- LiBiCl₆ (space group P312, #149): vdW-DF3-opt1 (remark: without LO-TO splitting) top zone-centre optical mode 254 cm^-1
- Be₂GeSiP₄ (space group I-4, #82): AFQMC crystal binding energy relative to isolated atoms 4.145 eV atom⁻¹
- GaAlAsSb (space group Pmm2, #25), biaxially strained by -1% in the (001) plane: r2SCAN longest Ga–neighbour distance in the first coordination sphere 2.611 Å, perpendicular strain ε_⊥ along the (001) normal 0.885 %
- Zr₅NbC₂N₄ (space group P-6m2, #187): r2SCAN density ρ 7.178 g/cc, average nearest-neighbor distance 2.271 Å, a-axis lattice constant 3.182 Å, cell length c 16.59 Å, mean distance d_avg of the 6 nearest atoms from the Nb site 2.245 Å
- BaPdBiO₆ (space group P312, #149): PBEsol wavenumber of the lowest-lying optical phonon at the Brillouin zone centre (negative if imaginary) 89.39 cm^-1
- InRuAs (space group P-62m, #189): LDA enthalpy of formation 0.2 eV atom⁻¹
- MgScCu₂ (space group P6₃/mmc, #194): PBEsol elastic stiffness coefficient c33 163.7 GPa, elastic stiffness coefficient c44 33.35 GPa, Poisson's ratio from the Hill-averaged bulk and shear moduli 0.320, isotropic aggregate V_P 5.196 km s⁻¹, transverse elastic wave velocity in the polycrystal 2.673 km s⁻¹, θ_D from the mean sound velocity 352.0 K
- Cu₂HgTiSSe₃ (space group Cm, #8): PET-MAD-S 1.6 (machine-learned potential) enthalpy of formation -0.6 eV atom⁻¹
- AuGaS₂ (space group R-3m, #166): PET-OMAD-S (machine-learned potential) (remark: without LO-TO splitting) top zone-centre optical mode 439 cm^-1
- Y₃Sc₅O₄ (space group C2, #5): SevenNet-0 (machine-learned potential) average volume per atom 18 Å3/atom
- LiMoOsAl (space group F-43m, #216), (001) biaxial strain, ε_∥ = +2.4%, ε_⊥ = 0: PBEsol wavenumber of the lowest-lying optical phonon at the Brillouin zone centre (negative if imaginary) 165.0 cm^-1
- HfRuCoSi (space group F-43m, #216): PBEsol net magnetization 0.2 μB/atom